GGA-PBEsol predicts that a Ge substitutional on Cu in chalcopyrite copper indium sulfide (1 in 8) has a substitution energy of 2.16 eV.